Simulation summary

* Pr5Sn3 [P63/mcm]: r²SCAN (remark: 4f moments left out; the magnetic order is undecided) net magnetic moment μ 0.09 μB/atom
* ScAl3N4 [Amm2]: r²SCAN net magnetic moment μ 0.00 μB/atom
* Ti$_5$Fe$_4$Sb$_4$ [R3m]: r²SCAN net magnetic moment μ 0.00 μB/atom
* Sr$_3$Ge$_4$P$_6$ [P2$_1$/m]: r²SCAN net magnetic moment μ 0.00 μB/atom
* Y166 [P6/mmm]: r²SCAN (remark: the magnetic order is undecided) net magnetic moment μ 1.60 μB/atom
* barium trisulfide [P$\bar{4}$2$_1$m]: r²SCAN net magnetic moment μ 0.00 μB/atom
* LaMg$_2$Pd [Cmcm]: r²SCAN net magnetic moment μ 0.00 μB/atom
* Ba2ZnO3 [Pnma]: r²SCAN net magnetic moment μ 0.00 μB/atom
* ordered Hf$_{0.75}$Zr$_{0.25}$O$_2$ [I$\bar{4}$2m]: r2SCAN+rVV10 net magnetic moment μ 0.00 μB/atom
* CsYBeTe3 [Cmcm]: r2SCAN+rVV10 net magnetic moment μ 0.00 μB/atom
* NaDyTi2O6 [Pmn21]: r2SCAN+U (remark: 4f moments left out) net magnetic moment μ 0.00 μB/atom
* Sr$_2$Ni$_3$Sn$_5$ [Ibam]: r²SCAN net magnetic moment μ 0.00 μB/atom
* Ga$_2$MoO$_6$ [P4$_2$/mnm]: r2SCAN+rVV10 net magnetic moment μ 0.00 μB/atom
* ScRuGe [P$\bar{6}$2m]: r²SCAN net magnetic moment μ 0.00 μB/atom
* spinel magnesium scandium selenide: r²SCAN net magnetic moment μ 0.00 μB/atom
* Ce$_5$Ga$_2$Ge [I4/mcm]: r²SCAN (remark: the magnetic order is undecided) net magnetic moment μ 0.91 μB/atom
* Al4C2SeS [I-4]: r²SCAN net magnetic moment μ 0.00 μB/atom
* BaLaPt8B2 [P6/mmm]: r²SCAN net magnetic moment μ 0.00 μB/atom
* Mg$_3$O(OH)$_4$ [P$\bar{3}$m1]: r2SCAN+rVV10 net magnetic moment μ 0.00 μB/atom
* ZnSiAsP [Cc]: r2SCAN+rVV10 net magnetic moment μ 0.00 μB/atom
* LuCu6O8 [Fm-3m]: r2SCAN+U (remark: the magnetic order is undecided) net magnetic moment μ 0.07 μB/atom
* Cs$_2$Ni$_3$F$_8$ [C2/m]: r2SCAN+U (remark: the magnetic order is undecided) net magnetic moment μ 0.15 μB/atom
* MnAl$_2$Si [P6$_3$/mmc]: r²SCAN net magnetic moment μ 0.00 μB/atom
* BaRh2Cu [R-3m]: r²SCAN net magnetic moment μ 0.00 μB/atom
* Sr$_3$Al$_3$N$_5$ [P$\bar{1}$]: r²SCAN net magnetic moment μ 0.00 μB/atom
* ordered Ta$_3$W$_{1.5}$Mo$_{0.5}$ [P2$_1$/m]: r²SCAN net magnetic moment μ 0.00 μB/atom
* Fe3NiSi [R3m]: r²SCAN net magnetic moment μ 1.60 μB/atom
* Sc$_2$HfN$_3$ [P$\bar{3}$m1]: r²SCAN net magnetic moment μ 0.00 μB/atom
* BaAs$_2$P [P$\bar{1}$]: r2SCAN+rVV10 net magnetic moment μ 0.00 μB/atom
* ordered Rb$_{0.5}$Na$_{0.5}$OH [I4/mcm]: r2SCAN+rVV10 net magnetic moment μ 0.00 μB/atom
* B1 scandium antimonide: GGA-PBEsol net magnetic moment μ 0.00 μB/atom
* Sc$_5$Al [Cmmm]: r²SCAN net magnetic moment μ 0.00 μB/atom